First-principles data

Compound, Symmetry, Method, Result
monoclinic Pd3Mg9La, C2/m, r²SCAN, nearest neighbours (Mg–Pd) 2.76 Å; nearest neighbours (La–Mg) 3.36 Å
monoclinic AlAu6Zr2, C2/m, r²SCAN, interband ε2 (0.5 eV) 37; interband ε2 (0.75 eV) 39; interband ε2 (1 eV) 30; interband ε2 (1.25 eV) 25; interband ε2 (1.5 eV) 25; interband ε2 (2 eV) 21
monoclinic potassium lutetium diphosphate, P21/c, r²SCAN, bulk over shear modulus 1.43; longitudinal sound speed 4.33 km/s; transverse sound speed 2.60 km/s; mean sound speed 2.88 km/s; Debye temperature 346 K; minimum lattice thermal conductivity 0.86 W/(m K)
K2CuNbS4, Fddd, r²SCAN+rVV10, elastic constant (C44) 6.2 GPa; elastic constant (C55) 7.1 GPa; elastic constant (C66) 12.8 GPa